r2SCAN gives CuCeGeH in P-3m1, No. 164 a Ce 5d contribution to N(EF) in states per eV per Ce atom of 0.34, a Ce 4f contribution to N(EF) in states per eV per Ce atom of 1.77, a Cu 3d contribution to N(EF) in states per eV per Cu atom of 0.097, a Ge 4s contribution to N(EF) in states per eV per Ge atom of 0.007, a Ge 4p contribution to N(EF) in states per eV per Ge atom of 0.28 and a H 1s contribution to N(EF) in states per eV per H atom of 0.027. r2SCAN gives BiNbTi2 in P4/mmm, No. 123 a Ti 3d contribution to N(EF) in states per eV per Ti atom of 1.00, a Nb 4d contribution to N(EF) in states per eV per Nb atom of 0.55, a Bi 6s contribution to N(EF) in states per eV per Bi atom of 0.028 and a Bi 6p contribution to N(EF) in states per eV per Bi atom of 0.14. r2SCAN predicts that AuCu3Y2Ge4 in P-4m2, No. 115 has an Y 4d contribution to N(EF) in states per eV per Y atom of 0.54, a Cu 3d contribution to N(EF) in states per eV per Cu atom of 0.14, an Au 5d contribution to N(EF) in states per eV per Au atom of 0.14, a Ge 4s contribution to N(EF) in states per eV per Ge atom of 0.042 and a Ge 4p contribution to N(EF) in states per eV per Ge atom of 0.39. r2SCAN gives Pt6PdMn5 in Immm, No. 71 a Mn 3d contribution to N(EF) in states per eV per Mn atom of 0.19, a Pd 4d contribution to N(EF) in states per eV per Pd atom of 0.60 and a Pt 5d contribution to N(EF) in states per eV per Pt atom of 0.31. r2SCAN gives ZnBiSr2O5 in Cmc21, No. 36 a Sr 4d contribution to N(EF) in states per eV per Sr atom of 0.032, a Bi 6s contribution to N(EF) in states per eV per Bi atom of 0.41, a Bi 6p contribution to N(EF) in states per eV per Bi atom of 0.005, a Zn 3d contribution to N(EF) in states per eV per Zn atom of 0.023 and an O 2p contribution to N(EF) in states per eV per O atom of 0.25. r2SCAN predicts that PdScAs in Pnma, No. 62 has a Sc 3d contribution to N(EF) in states per eV per Sc atom of 0.063, a Pd 4d contribution to N(EF) in states per eV per Pd atom of 0.009, an As 4s contribution to N(EF) in states per eV per As atom of 0.00 and an As 4p contribution to N(EF) in states per eV per As atom of 0.006. r2SCAN predicts that Mo11V in Immm, No. 71 has a V 3d contribution to N(EF) in states per eV per V atom of 0.56 and a Mo 4d contribution to N(EF) in states per eV per Mo atom of 0.43. r2SCAN gives Pd3Sb2S2 in I213, No. 199 a Pd 4d contribution to N(EF) in states per eV per Pd atom of 0.14, a Sb 5s contribution to N(EF) in states per eV per Sb atom of 0.044, a Sb 5p contribution to N(EF) in states per eV per Sb atom of 0.34 and a S 3p contribution to N(EF) in states per eV per S atom of 0.17. r2SCAN predicts that LaIrGeO in P4/nmm has a La 5d contribution to N(EF) in states per eV per La atom of 0.072, a La 4f contribution to N(EF) in states per eV per La atom of 0.018, an Ir 5d contribution to N(EF) in states per eV per Ir atom of 0.28, a Ge 4s contribution to N(EF) in states per eV per Ge atom of 0.031, a Ge 4p contribution to N(EF) in states per eV per Ge atom of 0.22 and an O 2p contribution to N(EF) in states per eV per O atom of 0.029. r2SCAN predicts that Mn4TaMg in F-43m, No. 216 has a Ta 5d contribution to N(EF) in states per eV per Ta atom of 0.50 and a Mn 3d contribution to N(EF) in states per eV per Mn atom of 0.48. r2SCAN predicts that La21Co8Sn7C12 in Fm-3m has a La 5d contribution to N(EF) in states per eV per La atom of 0.57, a La 4f contribution to N(EF) in states per eV per La atom of 0.072, a Co 3d contribution to N(EF) in states per eV per Co atom of 0.62, a Sn 5s contribution to N(EF) in states per eV per Sn atom of 0.007, a Sn 5p contribution to N(EF) in states per eV per Sn atom of 0.25 and a C 2p contribution to N(EF) in states per eV per C atom of 0.19. r2SCAN gives SnV4C2Sb in P-6m2, No. 187 a V 3d contribution to N(EF) in states per eV per V atom of 1.04, a Sn 5s contribution to N(EF) in states per eV per Sn atom of 0.028, a Sn 5p contribution to N(EF) in states per eV per Sn atom of 0.19, a C 2p contribution to N(EF) in states per eV per C atom of 0.075, a Sb 5s contribution to N(EF) in states per eV per Sb atom of 0.026 and a Sb 5p contribution to N(EF) in states per eV per Sb atom of 0.24. r2SCAN gives Ir3InBa4O12 in C2/m, No. 12 a Ba 5d contribution to N(EF) in states per eV per Ba atom of 0.053, an In 5s contribution to N(EF) in states per eV per In atom of 0.004, an In 5p contribution to N(EF) in states per eV per In atom of 0.021, an Ir 5d contribution to N(EF) in states per eV per Ir atom of 0.97 and an O 2p contribution to N(EF) in states per eV per O atom of 0.20. r2SCAN predicts that Co2SmB2 in I4/mmm, No. 139 has a Sm 5d contribution to N(EF) in states per eV per Sm atom of 0.48, a Co 3d contribution to N(EF) in states per eV per Co atom of 0.38 and a B 2p contribution to N(EF) in states per eV per B atom of 0.15. r2SCAN gives La4Ni3Rh in Pmm2 a La 5d contribution to N(EF) in states per eV per La atom of 0.78, a La 4f contribution to N(EF) in states per eV per La atom of 0.073, a Ni 3d contribution to N(EF) in states per eV per Ni atom of 0.29 and a Rh 4d contribution to N(EF) in states per eV per Rh atom of 0.21. r2SCAN gives Cu2MgY3 in P4/mmm, No. 123 an Y 4d contribution to N(EF) in states per eV per Y atom of 0.86 and a Cu 3d contribution to N(EF) in states per eV per Cu atom of 0.10.